Relaxed structures from a DFT study of interstitial H at the P core of the Lomer edge dislocation in InP (F-43m)

They can include metastable forms and reference structures, such as a clean host or a free molecule. Learned potentials proposed many of the starting structures, and made any amorphous part.

The defect in the dipole's cell (HIn280P280, net moment 0.9 μB), relaxed in r2SCAN:
561
Lattice="20.6708 -20.9767 -2.0937 20.6722 20.9767 2.0832 0 0 16.707" pbc="T T T"
In 20.702 -18.763 -0.006
P 22.859 -17.261 -0.006
P 18.733 -17.204 -0.005
In 21.263 -12.776 -0.006
In 25.396 -12.812 -0.007
In 17.207 -12.647 -0.005
In 13.131 -12.447 -0.004
P 27.553 -11.359 -0.008
P 23.349 -11.265 -0.006
P 19.284 -11.203 -0.005
P 11.021 -11.096 -0.004
P 15.232 -11.097 -0.005
In 8.954 -6.914 -0.002
In 13.096 -6.916 -0.004
In 17.192 -6.83 -0.004
In 21.198 -6.754 -0.006
In 25.382 -6.759 -0.007
In 29.623 -6.687 -0.008
In 33.815 -6.665 -0.008
P 11.026 -5.534 -0.003
P 6.934 -5.434 -0.003
P 15.116 -5.432 -0.004
P 19.135 -5.224 -0.005
P 23.251 -5.248 -0.006
P 27.451 -5.209 -0.007
P 35.976 -5.177 -0.01
P 31.712 -5.08 -0.008
In 9.643 -1.232 -0.003
In 12.379 -1.229 -0.003
In 25.346 -1.174 -0.007
In 1.569 -0.766 -0.001
In 5.722 -0.849 -0.002
In 16.278 -0.844 -0.004
In 20.371 -0.819 -0.004
In 29.084 -0.678 -0.008
In 38.705 -0.733 -0.011
In 34.442 -0.649 -0.009
P 20.232 -20.208 2.083
In 23.122 -15.788 2.082
In 19.005 -15.741 2.083
P 25.278 -14.317 2.081
P 21.113 -14.248 2.083
P 17.118 -14.079 2.084
In 19.296 -9.758 2.084
In 23.366 -9.767 2.082
In 27.557 -9.814 2.083
In 11.023 -9.691 2.085
In 15.219 -9.692 2.083
P 8.924 -8.322 2.085
P 13.123 -8.323 2.084
P 17.275 -8.252 2.083
P 25.459 -8.267 2.085
P 21.317 -8.224 2.085
P 29.63 -8.229 2.085
In 11.027 -4.127 2.086
In 7.064 -4.018 2.087
In 14.985 -4.016 2.086
In 18.903 -3.765 2.086
In 23.01 -3.775 2.074
In 27.371 -3.753 2.123
In 36.134 -3.662 2.079
In 31.737 -3.533 2.086
P 9.073 -2.581 2.087
P 12.977 -2.575 2.085
P 5.256 -2.281 2.087
P 16.794 -2.275 2.08
P 20.9 -2.215 2.085
P 38.346 -2.204 2.078
P 29.406 -2.134 2.094
P 34.039 -2.112 2.08
In 8.498 2.003 2.086
In 13.514 2.009 2.088
In 4.21 2.179 2.088
In 17.787 2.19 2.092
In 26.067 2.247 2.112
In 37.291 2.256 2.079
In 29.911 2.754 2.09
In 33.471 2.763 2.084
P 11.011 3.207 2.087
P 6.456 3.608 2.086
P 15.554 3.619 2.087
P 19.749 3.803 2.118
P 23.964 3.785 2.088
P 27.792 4.056 2.075
P 35.579 4.075 2.08
P 31.685 4.47 2.081
In 8.944 8.001 2.086
In 13.096 8.007 2.087
In 17.305 8.192 2.089
In 21.445 8.215 2.088
In 25.506 8.337 2.081
In 29.583 8.528 2.08
P 11.021 9.597 2.086
P 15.15 9.633 2.086
P 19.361 9.721 2.085
P 23.43 9.778 2.083
P 27.484 9.88 2.081
In 25.529 14.146 2.081
In 17.361 14.242 2.084
In 21.516 14.239 2.083
P 23.591 15.749 2.082
P 19.481 15.753 2.084
P 25.12 -2.325 2.191
In 21.891 2.378 2.209
In 20.703 -18.764 4.171
P 22.86 -17.262 4.17
P 18.734 -17.204 4.171
In 21.263 -12.775 4.171
In 25.395 -12.812 4.17
In 17.207 -12.647 4.172
In 13.132 -12.447 4.173
P 27.553 -11.36 4.171
P 23.348 -11.265 4.171
P 19.284 -11.203 4.172
P 11.021 -11.097 4.172
P 15.233 -11.096 4.172
In 8.953 -6.915 4.174
In 13.094 -6.917 4.173
In 17.189 -6.832 4.172
In 25.362 -6.751 4.173
In 21.2 -6.747 4.174
In 29.62 -6.69 4.183
In 33.812 -6.662 4.171
P 11.024 -5.535 4.174
P 6.934 -5.435 4.175
P 15.113 -5.434 4.173
P 19.129 -5.226 4.173
P 23.24 -5.232 4.176
P 27.446 -5.225 4.211
P 35.973 -5.176 4.168
P 31.706 -5.081 4.175
In 9.651 -1.227 4.173
In 12.389 -1.226 4.174
In 1.568 -0.766 4.176
In 5.723 -0.849 4.175
In 16.311 -0.847 4.172
In 20.463 -0.756 4.175
In 24.692 -0.7 4.194
In 28.982 -0.658 4.175
In 38.703 -0.733 4.167
In 34.435 -0.648 4.17
P 7.934 0.614 4.175
P 14.104 0.619 4.172
P 3.754 0.735 4.176
P 18.28 0.743 4.171
P 22.463 0.789 4.165
P 26.705 0.839 4.181
P 36.695 0.836 4.167
P 30.579 1.375 4.173
P 32.812 1.375 4.167
In 11.015 4.801 4.176
In 6.651 5.098 4.175
In 15.374 5.109 4.178
In 19.545 5.251 4.213
In 23.707 5.258 4.183
In 27.693 5.502 4.165
In 35.692 5.508 4.169
In 31.694 5.826 4.169
P 8.916 6.438 4.175
P 13.113 6.443 4.176
P 17.397 6.696 4.187
P 21.592 6.74 4.177
P 25.601 6.904 4.171
P 29.585 7.131 4.166
P 33.798 7.137 4.168
In 11.033 11.155 4.176
In 15.167 11.18 4.176
In 19.35 11.224 4.174
In 23.42 11.227 4.171
In 27.5 11.286 4.169
P 17.263 12.723 4.173
P 25.446 12.724 4.17
P 13.098 12.762 4.176
P 21.402 12.76 4.172
In 19.704 17.24 4.172
In 23.82 17.213 4.171
P 21.838 18.757 4.171
P 20.231 -20.208 6.259
In 23.122 -15.789 6.258
In 19.005 -15.741 6.26
P 25.279 -14.319 6.258
P 21.113 -14.249 6.259
P 17.118 -14.08 6.26
In 19.295 -9.757 6.261
In 23.364 -9.766 6.261
In 27.55 -9.811 6.259
In 11.021 -9.693 6.262
In 15.218 -9.693 6.261
P 8.925 -8.321 6.263
P 13.122 -8.324 6.261
P 17.273 -8.252 6.261
P 25.452 -8.265 6.263
P 21.315 -8.222 6.262
P 29.626 -8.231 6.269
In 11.023 -4.127 6.262
In 7.064 -4.017 6.263
In 14.978 -4.017 6.262
In 18.892 -3.762 6.261
In 23.007 -3.738 6.261
In 27.273 -3.66 6.264
In 36.126 -3.66 6.256
In 31.707 -3.519 6.258
P 9.072 -2.578 6.262
P 12.972 -2.576 6.263
P 5.255 -2.28 6.264
P 16.785 -2.277 6.261
P 20.876 -2.214 6.258
P 25.039 -2.207 6.258
P 38.342 -2.205 6.255
P 29.37 -2.118 6.262
P 34.028 -2.112 6.257
In 8.502 2.003 6.263
In 13.532 2.007 6.261
In 4.211 2.179 6.264
In 17.822 2.188 6.262
In 22.002 2.227 6.27
In 26.091 2.266 6.27
In 37.292 2.255 6.256
In 29.918 2.758 6.262
In 33.472 2.757 6.256
P 11.02 3.203 6.262
P 6.458 3.607 6.263
P 15.578 3.612 6.262
P 19.842 3.728 6.262
P 23.975 3.78 6.262
P 27.81 4.073 6.258
P 35.578 4.072 6.255
P 31.694 4.472 6.257
In 8.944 8.001 6.264
In 13.097 8.007 6.265
In 17.304 8.195 6.275
In 21.449 8.219 6.263
In 25.51 8.338 6.261
In 29.584 8.527 6.255
P 11.021 9.597 6.265
P 15.15 9.636 6.268
P 19.363 9.723 6.263
P 23.435 9.781 6.26
P 27.487 9.882 6.258
In 25.528 14.146 6.258
In 17.36 14.244 6.261
In 21.515 14.24 6.26
P 23.592 15.75 6.259
P 19.48 15.754 6.26
In 20.703 -18.764 8.347
P 22.86 -17.262 8.347
P 18.734 -17.204 8.348
In 21.262 -12.777 8.348
In 25.394 -12.813 8.346
In 17.206 -12.647 8.348
P 27.551 -11.361 8.345
P 23.347 -11.268 8.347
P 19.283 -11.203 8.348
P 15.232 -11.096 8.35
In 13.092 -6.918 8.35
In 17.189 -6.831 8.349
In 21.2 -6.741 8.348
In 25.359 -6.739 8.347
In 29.593 -6.66 8.345
In 33.803 -6.657 8.346
P 19.126 -5.225 8.348
P 23.237 -5.224 8.347
P 27.416 -5.18 8.346
P 35.969 -5.175 8.344
P 31.695 -5.072 8.346
In 16.311 -0.844 8.349
In 20.465 -0.761 8.348
In 24.681 -0.729 8.348
In 38.701 -0.733 8.343
In 28.963 -0.647 8.346
In 34.432 -0.648 8.345
P 14.104 0.618 8.35
P 18.283 0.74 8.348
P 22.475 0.771 8.348
P 26.69 0.834 8.347
P 36.694 0.836 8.344
P 30.578 1.375 8.347
P 32.811 1.375 8.344
In 15.386 5.106 8.35
In 19.583 5.203 8.349
In 23.703 5.251 8.348
In 27.698 5.511 8.347
In 35.691 5.506 8.344
In 31.696 5.826 8.345
P 13.121 6.438 8.35
P 17.428 6.671 8.35
P 21.595 6.738 8.348
P 25.598 6.9 8.348
P 29.591 7.137 8.346
P 33.8 7.138 8.345
In 19.351 11.228 8.349
In 23.421 11.229 8.348
In 27.501 11.287 8.347
P 17.261 12.725 8.35
P 25.447 12.725 8.347
P 21.403 12.762 8.348
In 19.701 17.24 8.349
In 23.818 17.213 8.348
P 21.836 18.757 8.348
In 13.132 -12.447 8.351
P 11.021 -11.097 8.352
In 8.952 -6.916 8.352
P 11.023 -5.535 8.351
P 6.934 -5.434 8.351
P 15.111 -5.435 8.35
In 9.65 -1.227 8.35
In 12.388 -1.226 8.351
In 1.568 -0.766 8.353
In 5.723 -0.848 8.352
P 7.934 0.614 8.351
P 3.753 0.735 8.353
In 11.02 4.798 8.351
In 6.652 5.098 8.351
P 8.919 6.435 8.351
In 11.03 11.156 8.355
In 15.162 11.187 8.351
P 13.093 12.765 8.353
P 20.231 -20.208 10.436
In 23.121 -15.789 10.435
In 19.005 -15.741 10.437
P 25.277 -14.318 10.435
P 21.112 -14.249 10.437
P 17.118 -14.079 10.436
In 19.295 -9.757 10.436
In 23.364 -9.766 10.434
In 27.55 -9.812 10.432
In 11.022 -9.691 10.44
In 15.218 -9.693 10.438
P 8.923 -8.322 10.441
P 13.122 -8.323 10.439
P 17.274 -8.252 10.438
P 25.452 -8.265 10.43
P 21.314 -8.223 10.433
P 29.627 -8.232 10.421
In 11.023 -4.127 10.439
In 7.064 -4.016 10.44
In 14.978 -4.017 10.438
In 18.892 -3.761 10.436
In 23.007 -3.738 10.434
In 27.273 -3.66 10.429
In 36.126 -3.661 10.432
In 31.707 -3.519 10.433
P 9.072 -2.578 10.439
P 12.973 -2.576 10.439
P 5.255 -2.28 10.44
P 16.785 -2.277 10.438
P 20.876 -2.214 10.439
P 25.039 -2.207 10.437
P 38.342 -2.205 10.431
P 29.37 -2.118 10.43
P 34.028 -2.112 10.433
In 8.502 2.003 10.439
In 13.532 2.007 10.438
In 4.211 2.179 10.441
In 17.823 2.188 10.435
In 22.002 2.227 10.426
In 26.091 2.266 10.425
In 37.292 2.255 10.431
In 29.918 2.758 10.432
In 33.472 2.757 10.431
P 11.02 3.203 10.439
P 6.458 3.607 10.44
P 15.578 3.612 10.438
P 19.842 3.728 10.436
P 23.975 3.78 10.434
P 27.81 4.073 10.436
P 35.578 4.072 10.432
P 31.694 4.472 10.434
In 8.943 8 10.439
In 13.099 8.004 10.436
In 17.305 8.194 10.425
In 21.449 8.219 10.433
In 25.51 8.338 10.434
In 29.584 8.527 10.437
P 11.022 9.591 10.438
P 15.15 9.634 10.434
P 19.363 9.723 10.435
P 23.434 9.78 10.435
P 27.487 9.882 10.435
In 25.528 14.147 10.435
In 17.356 14.245 10.438
In 21.514 14.24 10.437
P 23.59 15.75 10.436
P 19.478 15.754 10.437
In 20.702 -18.763 12.524
P 22.859 -17.262 12.524
P 18.733 -17.204 12.525
In 21.263 -12.775 12.525
In 25.394 -12.812 12.522
In 17.206 -12.647 12.525
In 13.131 -12.447 12.528
P 27.552 -11.36 12.52
P 23.348 -11.265 12.523
P 19.283 -11.203 12.524
P 11.02 -11.096 12.528
P 15.232 -11.097 12.527
In 8.952 -6.915 12.528
In 13.094 -6.917 12.527
In 17.189 -6.831 12.527
In 25.362 -6.752 12.52
In 21.2 -6.747 12.521
In 29.621 -6.69 12.508
In 33.813 -6.665 12.519
P 11.024 -5.535 12.527
P 6.933 -5.435 12.527
P 15.113 -5.433 12.527
P 19.13 -5.226 12.524
P 23.24 -5.232 12.518
P 27.447 -5.225 12.482
P 35.974 -5.177 12.52
P 31.707 -5.082 12.515
In 9.651 -1.227 12.527
In 12.389 -1.226 12.527
In 1.568 -0.766 12.529
In 5.723 -0.848 12.528
In 16.311 -0.847 12.527
In 20.463 -0.756 12.522
In 24.693 -0.701 12.501
In 28.982 -0.658 12.517
In 38.702 -0.733 12.519
In 34.435 -0.648 12.52
P 7.934 0.614 12.528
P 14.104 0.619 12.528
P 3.753 0.735 12.529
P 18.28 0.743 12.526
P 22.464 0.789 12.531
P 26.705 0.839 12.514
P 36.694 0.837 12.52
P 30.579 1.375 12.521
P 32.812 1.375 12.521
In 11.015 4.8 12.525
In 6.65 5.098 12.528
In 15.375 5.108 12.522
In 19.545 5.251 12.485
In 23.707 5.258 12.513
In 27.693 5.502 12.53
In 35.691 5.508 12.519
In 31.694 5.827 12.522
P 8.916 6.436 12.527
P 13.113 6.441 12.525
P 17.398 6.696 12.513
P 21.592 6.74 12.52
P 25.601 6.904 12.524
P 29.585 7.131 12.526
P 33.798 7.137 12.522
In 11.03 11.155 12.522
In 15.166 11.18 12.524
In 19.349 11.225 12.524
In 23.419 11.227 12.524
In 27.499 11.286 12.524
P 17.261 12.723 12.525
P 25.445 12.724 12.524
P 13.096 12.761 12.524
P 21.401 12.76 12.525
In 19.701 17.24 12.526
In 23.818 17.213 12.525
P 21.836 18.757 12.525
P 25.12 -2.326 14.504
In 21.891 2.378 14.488
P 20.233 -20.207 14.613
In 23.121 -15.789 14.612
In 19.004 -15.741 14.613
P 25.277 -14.317 14.611
P 21.112 -14.249 14.613
P 17.117 -14.08 14.614
In 19.296 -9.758 14.613
In 23.366 -9.767 14.612
In 27.557 -9.814 14.609
In 11.022 -9.69 14.616
In 15.219 -9.692 14.615
P 8.924 -8.321 14.617
P 13.123 -8.323 14.615
P 17.275 -8.252 14.615
P 25.459 -8.267 14.609
P 21.317 -8.223 14.61
P 29.63 -8.229 14.606
In 11.027 -4.127 14.615
In 7.064 -4.018 14.615
In 14.985 -4.015 14.615
In 18.904 -3.764 14.611
In 23.009 -3.775 14.621
In 27.372 -3.754 14.57
In 36.134 -3.663 14.609
In 31.738 -3.535 14.605
P 9.073 -2.581 14.614
P 12.977 -2.575 14.616
P 5.256 -2.281 14.617
P 16.794 -2.274 14.618
P 20.9 -2.214 14.612
P 38.346 -2.205 14.608
P 29.406 -2.134 14.598
P 34.039 -2.112 14.609
In 8.498 2.003 14.616
In 13.514 2.009 14.612
In 4.21 2.179 14.618
In 17.787 2.189 14.605
In 26.068 2.246 14.583
In 37.291 2.256 14.608
In 29.911 2.755 14.604
In 33.471 2.763 14.604
P 11.011 3.206 14.615
P 6.456 3.607 14.617
P 15.555 3.618 14.614
P 19.749 3.803 14.58
P 23.964 3.784 14.608
P 27.792 4.056 14.619
P 35.579 4.075 14.608
P 31.685 4.47 14.61
In 8.943 8.001 14.615
In 13.095 8.007 14.613
In 17.304 8.192 14.611
In 21.445 8.215 14.609
In 25.506 8.337 14.614
In 29.583 8.528 14.612
P 11.02 9.597 14.613
P 15.15 9.633 14.613
P 19.361 9.721 14.613
P 23.43 9.778 14.613
P 27.484 9.88 14.613
In 25.527 14.146 14.612
In 17.359 14.243 14.614
In 21.515 14.239 14.613
P 23.59 15.749 14.613
P 19.479 15.753 14.614
P 7.932 0.614 16.705
P 14.083 0.623 16.703
H 23.346 0.576 16.703
P 3.753 0.736 16.706
P 18.241 0.749 16.702
P 36.698 0.837 16.697
P 26.764 0.866 16.701
P 22.015 1.096 16.702
P 30.602 1.389 16.7
P 32.829 1.382 16.698
In 11.013 4.801 16.704
In 6.65 5.098 16.705
In 15.37 5.109 16.703
In 19.553 5.243 16.703
In 23.693 5.25 16.702
In 27.689 5.506 16.701
In 35.69 5.508 16.697
In 31.691 5.825 16.699
P 8.915 6.438 16.704
P 13.11 6.444 16.703
P 17.401 6.69 16.703
P 21.59 6.741 16.702
P 25.591 6.897 16.701
P 29.583 7.132 16.7
P 33.796 7.135 16.698
In 11.032 11.155 16.703
In 15.166 11.179 16.703
In 19.349 11.223 16.702
In 23.418 11.226 16.701
In 27.5 11.287 16.7
P 17.262 12.722 16.703
P 25.444 12.724 16.7
P 13.098 12.761 16.703
P 21.401 12.76 16.702
In 19.704 17.24 16.702
In 23.819 17.213 16.701
P 21.837 18.757 16.701
